Computed values

Crystal, Space group, System, Theory, Remark, Result
PbSnO3, Amm2, -, DFT-r2SCAN, doubtful: it includes the strain energy of another functional's geometry, E_f -1.57 eV per atom
AgCrO2, C2/m, -1% (100) biaxial strain, DFT-PBEsol, -, longest Ag bond length in the first coordination shell 2.087 Å; strain perpendicular to the (100) plane 1.090 %